Calculated properties

We ran LDA on FeMn2CGa in P4/mmm and found that its net moment is 0.6 μB/atom.

We ran PBEsol on AsMn2SbO6 in #160 and found that its net moment is 0.8 μB/atom.

We ran WC on AlCo in #221 (in the TiCo lattice) and found that its net moment is 0.0 μB/atom.

We ran revTPSS on Ta3Mn3Sn2 in P-6m2 and found that its net moment is 0.7 μB/atom.

When MnCl2 in #137 (in the ZnCl2 lattice) is calculated with LDA, the net moment is 1.7 μB/atom.

When CoPdPt in #156 (in the CoPdNi lattice) is calculated with PW91, the net moment is 0.8 μB/atom.

We ran PBEsol on VFe3N in #123 (-1.5% isotropic strain within the (110) plane) (remark: doubtful) and found that its net moment is 0.7 μB/atom.

We ran PBE on Mn2PBr in #160 (remark: not the ground state) and found that its net moment is 2.2 μB/atom.